First-principles data

Crystal, Symmetry, Functional, Remark, Result
orthorhombic Sc₆Ru₃Rh₂, Immm, DFT-PBEsol, -, "near-Fermi-level density of states (DOS, window half-width ≈ 0.4 eV) 0.571 states/eV per atom"
CoNiCl6, P-31m, r2SCAN+rVV10, "doubtful: the average over energy may be far from the value at the Fermi level itself, and can even change the other way", "near-Fermi-level density of states (DOS, window half-width ≈ 0.4 eV) 0.457 states/eV per atom"
trigonal Sr₃Ta₂TiO₉, P-3m1, mBEEF, -, "near-Fermi-level density of states (DOS, window half-width ≈ 0.4 eV) 0.232 states/eV per atom"
Au2CdGeTe4, Pmm2, DFT-PBEsol, -, "near-Fermi-level density of states (DOS, window half-width ≈ 0.4 eV) 0.328 states/eV per atom; relative energy vs. I-42m ordering 17.83 meV per atom"